Calculations on SnMoSe$_4$ in P3m1, trigonal with rev-vdW-DF2 yield a formation energy of -0.28 eV per atom. With PBE+D3(BJ), we obtain for Sr4GeBr4 in P-43m a formation energy of -1.53 eV per atom. With SevenNet-0 (machine-learned potential), we obtain for MoNbRe$_2$ in C2/m, monoclinic a formation energy of -0.12 eV per atom. Calculations on TiHf$_2$NbS$_8$ in Cmm2, orthorhombic with GGA-PBEsol yield a formation energy of -1.27 eV per atom. With MACE-MPA-0 (machine-learned potential), we obtain for ZnCdTa2O7 in Imma a formation energy of -2.38 eV per atom. Calculations on Cu$_2$GaAlO$_4$ in C2/m, monoclinic with GGA-PBE yield a formation energy of -1.69 eV per atom. Calculations on Sr$_2$CaTi$_3$O$_9$ in Cmmm, orthorhombic with LDA yield a formation energy of -3.57 eV per atom. With GGA-PBEsol, we obtain for VFe$_3$N in Pm$\bar{3}$m, cubic (remark: doubtful) a formation energy of -0.14 eV per atom.